First-principles data

formula & method & remark & ω$_{max}$(Γ) [cm^-1] \\
\hline
dhcp aluminium & MACE-MPA-0 (machine-learned potential) & without LO-TO splitting & 245 \\